formula, symmetry, case, method, result
ScAsS, No. 62, -, r²SCAN, optical dielectric constant calculated with r2SCAN 14.52
FeTa3S6, P6322, (0001) surface, r²SCAN, r2SCAN molecular adsorption energy of NH₃ -1.43 eV